Computed values

Calculations on the V atom at the [1-100]-axis symmetric tilt grain boundary on the (11-22) plane of hcp Ru (Ru substitutional site, 1.2 Å off the boundary plane, 1 solute/0.95 nm²) with r2SCAN meta-GGA (remark: this method missed its lab check) yield a segregation energy from a substitutional site in bulk Ru (negative if bound) of -0.11 eV. With r2SCAN meta-GGA, we obtain for Cr at the coincidence interface of Ru(0001) with Si-terminated 3C-SiC(111) (one solute atom per 0.76 nm², matched at 4:3 surface cells, rotated by 30°, SiC strained by 1.4% and 1.4%) (remark: not checked against measurements; an idealized interface, with no sites tried inside the SiC) a segregation energy from a substitutional site in bulk Ru (negative if bound) (most stable site) of -0.38 eV. Calculations on Zn at the coincidence interface of Ru(0001) with two sheets of graphene (one solute atom per 0.82 nm², matched at 13:16 surface cells, rotated by 13.9°, graphene strained by -1% and -1%) with r²SCAN+rVV10 (remark: not checked against measurements; an idealized interface, with no sites tried inside the graphene) yield a segregation energy from a substitutional site in bulk Ru (negative if bound) (most stable site) of -1.23 eV. Calculations on Cl at the coincidence interface of Ru(0001) with N-terminated WC-type TaN(0001) (one solute atom per 1.01 nm², matched at 16:13 surface cells, rotated by 13.9°, TaN strained by 2.2% and 2.2%) with RPBE (remark: not checked against measurements; an idealized interface, with no sites tried inside the TaN) yield a segregation energy from a substitutional site in bulk Ru (negative if bound) (most stable site) of -2.18 eV. With r2SCAN meta-GGA, we obtain for Fe at the coincidence interface of Ru(0001) with Ti-terminated TiN(111) (one solute atom per 1.01 nm², matched at 16:13 surface cells, rotated by 13.9°, TiN strained by 0.3% and 0.3%) (remark: not checked against measurements; an idealized interface, with no sites tried inside the TiN) a segregation energy from a substitutional site in bulk Ru (negative if bound) (most stable site) of -0.25 eV. With r2SCAN meta-GGA, we obtain for Al at the coincidence interface of Ru(0001) with Ti(0001) (one solute atom per 1.01 nm², matched at 16:13 surface cells, rotated by 13.9°, Ti strained by 2.2% and 2.2%) (remark: not checked against measurements; an idealized interface, with no sites tried inside the Ti) a segregation energy from a substitutional site in bulk Ru (negative if bound) (most stable site) of -0.35 eV.